Simulation summary

We ran PET-OMat-S (machine-learned potential) on rhombohedral CoAgCu2 (R3m) and found that its lowest optical phonon at the zone centre (negative if imaginary) is 62.23 cm⁻¹.
We ran HSE06+D3(BJ) on a neutral Se vacancy defect (v_Se) (next to 3 Al) in monoclinic AlAsSe3 (C2/m) (30-atom simulation cell, with respect to the elemental phases) (remark: doubtful: it includes the strain energy of another functional's geometry) and found that its formation energy is 2.33 eV.
We ran DFT-PBEsol on the (001) orthorhombic Ti2Pt3 surface (Cmcm) (t_film = 6.9 Å) and found that its density of states within about 0.2 eV of the Fermi level is 0.680 states/eV per atom.
We ran r²SCAN-L on Ge substituting for P (site 2 of 2) in In5P3As2 (C2/m) (1 in 9) (remark: doubtful: it includes the strain energy of another functional's geometry) and found that its substitution energy is 0.80 eV.
When the (11-20) rhombohedral BaZrP2 surface (R-3m) (t_film = 7.8 Å) is calculated with DFT-r2SCAN, the electron affinity is 2.88 eV.
We ran DFT-r2SCAN on an isolated sheet of monoclinic ordered WSSe0.5Te0.5 (Cm) (number of layers: 1) and found that its hole mass (harmonic mean over directions) is 0.452 m_e.
We ran SevenNet-0 (machine-learned potential) on the (010) orthorhombic MnFe5Al6 surface (Cmmm) (t_film = 12.1 Å) and found that its surface energy is 1.63 J/m2.
When a substitutional Bi impurity at the Ge site (Bi_Ge) (next to 1 Si and 3 Sn) in trigonal SnGe4Si (P3m1) (on 1 of 16 sublattice sites) is calculated with DFT-PBEsol (remark: doubtful), the substitution energy is 1.02 eV.
When a film with its surfaces parallel to the (10-10) planes of Ti6Bi2P (ca. 12 Å thick, in the ordered crystal's own setting, outermost Ti sites occupied by Zr) is calculated with DFT-r2SCAN (remark: doubtful: the average over energy may be far from the value at the Fermi level itself, and can even change the other way), the density of states within about 0.2 eV of the Fermi level is 0.727 states/eV per atom.
When a neutral In-on-Zn antisite defect (In_Zn) (4-fold site) in tetragonal ordered Mg0.5Zn1.5LaIn2 (P-4m2) (30-atom host supercell) is calculated with HISS, the density of states within about 0.4 eV of the Fermi level is 0.249 states/eV per atom.
When triclinic BiI2Br (P1) is calculated with PBEsol+D3 (remark: doubtful: it includes the strain energy of another functional's geometry), the energy of mixing from BiBr3 and BiI3 in the R-3 structure is 6.145 meV/atom.
When tetragonal Ti4MnRh3 (P4/mmm) is calculated with DFT-r2SCAN (remark: doubtful: the cells may differ in a second way, such as a distortion that only some of them made, so their differences needn't come from the stated change), the density of states within about 0.4 eV of the Fermi level is 0.819 states/eV per atom.
We ran DFT (LDA) on the (100) orthorhombic RbCuO2 surface (Cmcm) (t_film = 9.7 Å) and found that its ionization energy is 3.75 eV.
When a substitutional Pt impurity at the Ga site (Pt_Ga) in wolframite-type gallium orthotantalate (12.5% Pt-doped) is calculated with DFT-r2SCAN, the net spin moment of the cell is 1 μB and the largest spin moment on one atom is 0.540 μB.
We ran DFT (LDA) on the (100) orthorhombic BaYb2NiO5 surface (Immm) (t_film = 3.7 Å) and found that its net magnetic moment is 0.30 μB/atom.
When hexagonal W3Cr2N5 (P-6m2) is calculated with DFT-HSE06, the density of states within about 0.4 eV of the Fermi level is 0.557 states/eV per atom.